DFT results

B1 magnesia, O-site N adjacent to the Mg vacancy, charge 0, spin 1/2, about Cs symmetry, nucleus: Mg with 5 O at 1.96 to 2.14 Å and 1 N at 2.10 Å, 2.1 Å from the atom with the most spin by DFT-HSE06 (remark: this charge is never the stable one; the isotropic part lacks core polarization) => principal value of A(²⁵Mg) with the lowest magnitude 2.75 MHz, intermediate-magnitude principal value of the ²⁵Mg hyperfine tensor 6.50 MHz, principal value of A(²⁵Mg) with the greatest magnitude 6.75 MHz
ferroelectric orthorhombic hafnium dioxide, native O interstitial adjacent to a native O interstitial, charge +1, spin 1/2, about C1 symmetry, nucleus: O with 3 Hf at 2.04 to 2.18 Å, 2.44 Å from the atom with the most spin by DFT-HSE06 (remark: this charge is never the stable one; the electron may be partly the host's own) => l = 1 component of the spin population in the atom's PAW sphere 0.045 electrons
Ni (space group Fm-3m), step along [010] on the (100) surface, unreconstructed, one layer high, from the vicinal (301) surface with terraces 5.2 Å wide by RPBE on rescaled PBEsol geometries (remark: the same calculation in r2SCAN+rVV10 missed its lab check) => ledge formation energy per edge repeat unit 312 meV, step energy per unit length 87.9 meV/Å
diamond cubic Si (space group Fd-3m), In on Si's site next to Pt on Si's site, charge 0, spin 1/2, about Cs symmetry, nucleus: Si with 4 Si at 2.35 to 2.36 Å, 3.76 Å from the atom with the most spin, mean of 2 alike by DFT-HSE06 (remark: the isotropic part lacks core polarization) => ²⁹Si principal hyperfine coupling constant (smallest in magnitude) -14.3 MHz, middle principal silicon-29 HFC value by magnitude -14.8 MHz, ²⁹Si principal hyperfine coupling constant of largest magnitude -25.8 MHz
clean Sc2O3(111), bixbyite (D5_3) structure, reaction Sc* + NbCl5(g) → [1 Nb in Sc's place, with 2 Cl adsorbed]* + ScCl3(g) at a top Sc atom (originally bonded to 5 O), periodic surface cell, 1.67 nm² in area by RPBE//r2SCAN+rVV10 (remark: not checked against measurements) => ΔE of the conversion reaction -2.64 eV
dissociation step SiI3CH3(a) → CH3(a) + SiI3(a) on the Si-terminated (10-11) slab of hexagonal MoSi2 by harmonic transition-state theory on RPBE//rev-vdW-DF2 (remark: the surface itself rearranges; an adsorbate has partly split) => log10 kb (s⁻¹ per site, unit coverages) at 300 °C -3.0
amorphous gallium zinc oxide with an atomic Ga:Zn ratio of 1:1, O atom (of those within 4 Å) whose 1s level changes most at an O vacancy holding one H (charge -1; with two electrons trapped on metals) by r2SCAN ΔSCF (remark: not checked against measurements; a learned potential made the glass; without the cell's charged background, about 0.2 eV higher per unit of positive charge; some sites may ionize in a larger cell; some sites aren't minima in HSE06; some sites include a lasting rearrangement of the glass) => O 1s core-level shift (CLS) from the mean O 1s binding energy of the defect-free film, averaged over the 7 sites with 1 Ga and 2 Zn nearest neighbours -0.52 eV
reaction Mo(PhEt)2* → Mo(PhEt)* + PhEt* on Mo(110) precovered with 9.1 O per nm², 1.75 nm² cell, PhEt: ethylbenzene by harmonic transition-state theory on rev-vdW-DF2 (remark: this method missed its lab check on clean surfaces' barriers; includes a transfer of charge that depends on the cell, and is probably overstated; the path may rise further; only an estimate, as no saddle converged; may be too fast, as any rise to the separated fragments isn't counted) => log10 of the rate constant of the forward reaction in s⁻¹ at 200 °C 4.4, log10 of the rate constant of the forward reaction in s⁻¹ at 300 °C 5.8, log10 of the rate constant of the forward reaction in s⁻¹ at 400 °C 6.9
amorphous gallium zinc oxide with an atomic Ga:Zn ratio of 2:1, Ga atom (bonded to 4 O; 3.94 Å from the defect) at interstitial H (charge +1; as a hydroxyl; nearest metals Ga at 2.5 Å, Ga at 2.6 Å, Ga at 2.7 Å, Zn at 2.9 Å and Ga at 2.9 Å) by DFT-r2SCAN (remark: such values missed their lab check; a learned potential made the glass; includes a lasting rearrangement of the glass) => C_Q(⁷¹Ga) -8.7 MHz, EFG asymmetry parameter η 0.83
(101) face of alpha-cristobalite SiO2 with 2.4 O-bound trimethylsilyl groups and 2.4 OH groups per square nanometre, surface O atom (bonded to H and Si, and to Al of the adsorbate; 3.4 Å below the adsorbate-free surface's top heavy atom) beside intact adsorbed AlHMe2, 0.61 nm⁻² coverage by r2SCAN on r2SCAN+rVV10 geometries (remark: one of several forms of this termination) => atoms-in-molecules (AIM) charge on O in the ground state -1.53 e, O Bader charge (core-hole state, incl. hole charge) -1.06 e
clean (110) surface of tungsten, band of the C-H stretch of CH bonded to two C and W (mixed with the C-H stretch of CH bonded to two C and two W; 2 modes per cell) at the reacting site after the step RuCp2 → Ru(C5H5)* + C5H5*, computational cell 1.1 nm² in area by DFT-PBEsol (remark: the product may have lower forms) => mean bond distance of the stretching bonds 1.094 Å
a-Si:H supercell of composition H12Si108 (hydrogen atomic fraction 10%), reaction Si-H + HCl → Si-Cl + H2 of one molecule with one Si-H bond, bond length 1.49 Å at one typical site, Si under attack bonded to 2 H and 2 Si, leaving H to 1 Si by PBE0-D3(BJ) on r2SCAN+rVV10 geometries (remark: barely checked against measurements; a learned potential made the glass; some cells of the glass have a lower form; probably about 0.2 eV too low, to judge by coupled cluster on molecules) => energy of the activated complex relative to the free gas and the bare glass 1.43 eV
adatom of vanadium on free-standing monolayer 2H-MoS2 by r2SCAN+rVV10 (remark: not checked against measurements) => binding energy of the free neutral atom to the sheet (positive if bound) 2.45 eV
hydroxylated rutile SnO2(110) with 4.7 terminal and 4.7 bridging OH groups per nm², reaction O-SnBr3* + H2O → O-SnBr2(OH)* + HBr (co-reactant's ligand exchange; following O-H* + SnBr4 → O-SnBr3* + HBr; the grafted Sn is bonded to one O and one OH of the surface), slab model with a 1.29 nm² lateral cell by rev-vdW-DF2//r2SCAN+rVV10 (remark: r2SCAN+rVV10 missed its lab check on barriers; sensitive to the slab's thickness) => activation barrier from the adsorbed state 0.93 eV, ETS relative to separated reactants 0.29 eV, reverse activation barrier measured from the adsorbed final state 0.07 eV, maximum uphill energy along the full pathway through desorption, from any state to any later one 1.13 eV
amorphous indium gallium oxide with an atomic In:Ga ratio of 3:1, Ga atom (neighbours O at 1.81, 1.87 and 1.87 Å; H at 1.56 Å; nearest metal Ga at 3.04 Å; 1.56 Å from the defect) at an O vacancy holding one H (charge -1; as H on metal; the missing O was bonded to 2 In and 2 Ga; nearest metals Ga at 1.8 Å, In at 2.3 Å, In at 2.6 Å, Ga at 3.4 Å and Ga at 3.5 Å) by HSE06 ΔSCF on r2SCAN geometries (remark: not checked against measurements; a learned potential made the glass; the structure isn't a minimum in HSE06; it may ionize in a larger cell; metals trap two of the electrons, and in HSE06 such forms are almost never as stable as charge +1; includes a lasting rearrangement of the glass; without the cell's charged background, about 0.2 eV higher per unit of positive charge) => Ga 2p core-level binding energy shift relative to the Ga average in the defect-free film -0.18 eV
3C-gallium(III) phosphide, Ga-site Pd, charge 0, spin 3/2, about Td symmetry, nucleus: P with 1 Pd at 2.36 Å and 3 Ga at 2.36 Å, 2.36 Å from the atom with the most spin, mean of 4 alike by r2SCAN on HSE06 geometries (remark: the ground state is unsure; the isotropic part lacks core polarization) => ³¹P Fermi contact hyperfine constant 94.6 MHz, b(³¹P) (A∥ = a + 2b) 28.3 MHz